A (110) slab of Ru₃Ti₅ (about 9 Å thick, with Ni for the outermost Ru) was studied in DFT-HSE06, where its density of electronic states g(E) within roughly 0.2 eV on either side of the Fermi level equals 0.530 states/eV per atom.

The (0001) surface of Nb4W3 [R-3m] (19.4 Å film) was studied in DFT-HSE06 (remark: doubtful), where its density of electronic states g(E) within roughly 0.2 eV on either side of the Fermi level equals 0.573 states/eV per atom.

Ga₂IrBa [P6₃/mmc, #194] was studied in r²SCAN+D3(BJ)-ATM+SOC, where its density of electronic states g(E) within roughly 0.2 eV on either side of the Fermi level equals 0.684 states/eV per atom.

Within DFT-PBEsol, RhV₂C(112̄0) [R3m, #160] (5.7 Å film) is found to have a density of electronic states g(E) within roughly 0.2 eV on either side of the Fermi level of 1.030 states/eV per atom.

Within mBEEF, InTeS(100) [Cmcm, #63] (7.8 Å film) (remark: doubtful) is found to have a density of electronic states g(E) within roughly 0.2 eV on either side of the Fermi level of 0.329 states/eV per atom.

Within DFT-r2SCAN, Au₄PdSc [C2/m, #12] is found to have a density of electronic states g(E) within roughly 0.2 eV on either side of the Fermi level of 0.424 states/eV per atom.

Hf₃ZrC₂Sn₂ [P3m1, #156] was studied in DFT-HSE06, where its density of electronic states g(E) within roughly 0.2 eV on either side of the Fermi level equals 0.315 states/eV per atom.

The (100) surface of Pt5Zn2Al [Pbam] (5.4 Å film) was studied in r²SCAN+SOC (remark: doubtful), where its density of electronic states g(E) within roughly 0.2 eV on either side of the Fermi level equals 0.481 states/eV per atom.

Within DFT-HSE06, a (11-20) film of LaTaSi3 (about 9 Å thick (on the ordered crystal's own axes)) is found to have a density of electronic states g(E) within roughly 0.2 eV on either side of the Fermi level of 0.569 states/eV per atom.

Within r²SCAN+SOC, PtHfGe(101̄0) [P6̄2m, #189] (5.8 Å film) is found to have a density of electronic states g(E) within roughly 0.2 eV on either side of the Fermi level of 0.721 states/eV per atom.

A (100) slab of SnAgNi₂ (about 9 Å thick ({0001} on the underlying hexagonal axes)) was studied in DFT-PBEsol, where its density of electronic states g(E) within roughly 0.2 eV on either side of the Fermi level equals 0.732 states/eV per atom.

Ge₆SiC [R3m, #160] was studied in DFT-PBEsol, where its density of electronic states g(E) within roughly 0.2 eV on either side of the Fermi level equals 0.085 states/eV per atom.